{"formula": "4H-SiC", "sg": "P63mc", "case": "Li_i center, using elemental reference phases for the atomic chemical potentials", "xc": "rev-vdW-DF2 with HSE06 band edges", "remark": "a lower state may be missing; not checked against measurements", "defect formation energy E^f for a mid-gap Fermi level [eV]": 1.31, "most stable charge state with the Fermi level at midgap [e]": 1}
{"formula": "gas-phase dissociation i-Si4H10 → SiH(SiH3)2 + SiH3", "xc": "B2GP-PLYP-D3(BJ)//ωB97X-D3(BJ)", "remark": "not checked against measurements", "bond dissociation energy at 0 K [eV]": 3.12}
{"formula": "CH3CH* → CH3C* + H* on the Si-terminated C54-TiSi2(111) surface", "xc": "RPBE//rev-vdW-DF2", "reaction barrier measured from the adsorbed reactant [eV]": 0.62}
{"formula": "α-Al2O3 (0001) (hydroxylated, bridging OH: 15.3 nm⁻²)", "case": "surface O atom (bonded to 2 Al, and to Al of the adsorbate; accepting an H bond from O; level with the adsorbate-free surface's top heavy atom) beside reacted AlMe (turned into CH4Al (with H from the slab, on O)), adsorbed at an areal density of 0.73/nm²", "xc": "r2SCAN on r2SCAN+rVV10 geometries", "remark": "other products may be lower", "net Bader charge of the oxygen atom in the ground state [e]": -1.65, "QTAIM charge of O in the presence of the core hole, including the hole's charge [e]": -0.93}
{"formula": "regular O atom near the a-HfO2/a-InGaZnO4 interface", "case": "0.8 Å into the amorphous HfO2 from interface 1, total charge +1, reaction: O-H → H on another O, sought towards the channel's middle", "xc": "DFT-HSE06", "remark": "one path at one site in one model; may include a change elsewhere in the stack; not checked against measurements", "Ea,fwd [eV]": 0.25}
{"formula": "pristine β-Si3N4(0001)", "case": "O atom (in OH; bonded to H, and to Si of the surface; donating an H bond to N) of reacted H2O (split into OH (on Si) and H (on N)), adsorbed at an areal density of 0.67/nm²", "xc": "PBEsol ΔSCF on r2SCAN+rVV10 geometries", "remark": "its lab check passed, but had no case like this; the surface is metastable, as it has a lower form; other products may be lower", "O 1s core-electron binding energy (CEBE) from the adsorbate-free substrate's vacuum level on a scale anchored to one measured line [eV]": 537.08}
{"formula": "the gas-phase dissociation PClBr2 → PBr2 + Cl", "xc": "PBE0-D3(BJ)//ωB97X-D3(BJ)", "remark": "not checked against measurements", "bond dissociation energy at 0 K [eV]": 3.18}
{"formula": "gas-phase dissociation GeMe2⁺ → GeMe + CH3⁺", "xc": "ωB97M-V//ωB97X-D3(BJ)", "remark": "not checked against measurements", "dissociation energy (T = 0 K) [eV]": 4.63}